Simulation summary

Cs<sub>5</sub>RbPtTe<sub>2</sub> (010) (Amm2), slab: large
functional: the study of adsorption in HSE06+D4 (starting from r2SCAN+rVV10's structures)
E<sub>ads</sub>(H) from HSE06+D4: -0.42 eV

BaCu<sub>2</sub>O<sub>4</sub> (Pnma)
functional: r2SCAN+rVV10
K<sub>0</sub>: 62 GPa

K<sub>2</sub>Cd<sub>3</sub>Te<sub>4</sub> (100) (Pnma)
functional: r2SCAN+rVV10
surface energy σ: 0.29 J/m²

Hg<sub>3</sub>CdIn<sub>2</sub>O<sub>4</sub>(BO<sub>3</sub>)<sub>2</sub> (Pbam)
functional: r2SCAN meta-GGA
atomic volume: 12.9 Å3/atom

Sc<sub>2</sub>MgCu<sub>2</sub> (221) (P4/mbm)
functional: r2SCAN meta-GGA
surface energy σ: 1.43 J/m²

Th<sub>2</sub>CBr (R-3m)
functional: r2SCAN+rVV10
elastic shear modulus: 46 GPa
elastic modulus (E): 116 GPa

Cu<sub>3</sub>PaSe<sub>4</sub> (P-43m)
functional: r2SCAN meta-GGA
atomic volume: 25.2 Å3/atom

Pt3Cd7 (I4/mmm)
functional: r2SCAN meta-GGA
atomic volume: 22.2 Å3/atom

LiPaO<sub>3</sub> (0001) (R-3m)
functional: r2SCAN+rVV10
surface energy σ: 0.75 J/m²

Cu<sub>2</sub>ZnSiTe<sub>2</sub>Se<sub>2</sub> (100) (C2)
functional: r2SCAN meta-GGA
remark: may be polar
surface energy σ: 0.70 J/m²

LiHg2InTe4 (I-42m)
functional: r2SCAN+rVV10
elastic shear modulus: 12 GPa
elastic modulus (E): 33 GPa

CuGaAlO<sub>2</sub>(PO<sub>4</sub>) (Cc)
functional: HSE06 hybrid DFT
enthalpy of formation: -2.21 eV per atom

TlZrF<sub>7</sub> (100) (P2<sub>1</sub>/c)
functional: r2SCAN meta-GGA
*CO adsorption energy ΔE from r2SCAN: -0.33 eV

Zr<sub>4</sub>CuP<sub>5</sub> (P2/m)
functional: r2SCAN meta-GGA
elastic shear modulus: 64 GPa
elastic modulus (E): 161 GPa

Ni<sub>2</sub>GeO<sub>4</sub> (nickel orthogermanate) (Pnma)
functional: r2SCAN+U
equilibrium crystal shape (ECS) elongation: 1.06
equilibrium morphology flatness: 1.25
percentage area of the main crystallographic form in the equilibrium habit: 36 %
⟨γ⟩_Wulff: 1.28 J/m²
energy of formation for a particle 5 nanometres in size: -1.429 eV per atom
equilibrium morphology sphericity: 0.92

Rb<sub>2</sub>LiGdH<sub>6</sub> (Fm-3m)
functional: r2SCAN+rVV10
mass density: 3.42 g/cm³
energy of cohesion: 2.50 eV per atom